Formula	Space group	System	Functional	Result
AuGeTe4	C2/m, monoclinic	-	MACE-MPA-0 (machine-learned potential)	bulk modulus 27 GPa
TaMo4CN4	P3m1, trigonal	-	SevenNet-0 (machine-learned potential)	bulk modulus 334 GPa
titanium molybdenum carbide (TiMoC2)	R3m, rhombohedral	-	GGA-PBEsol	N(E) within ~0.2 eV of EF 0.057 states/eV per atom
yttrium nickel boride (YNiB2)	Amm2, orthorhombic	at a pressure of 4 GPa	rev-vdW-DF2	V/N 13.1 Å3/atom
intermetallic TiIn	P21/m, monoclinic	-	PBEsol+DMFT	calculated energy band gap 0.00 eV
ordered Mg0.8Zn0.2S0.6Se0.4	R3m, rhombohedral	(0001) biaxial strain, ε = +0.5%	r²SCAN	frequency of the lowest Γ-point optical mode (negative values denote imaginary frequencies) 38.10 cm^-1; average electronic part of the relative permittivity 4.319; mean long-wavelength refractive index 2.078; birefringence (ne − no) -0.045
cobalt silicide (CoSi2)	I4/mcm, tetragonal	lattice parameters set to CoGe2 values	HSE	N(E) within ~0.4 eV of EF 0.270 states/eV per atom; maximum zone-centre phonon frequency ω_max of the modelled cell 339.0 cm^-1
Al2SSe2	C2/m, monoclinic	-	HSE06+BSE	lowest direct exciton binding energy 0.319 eV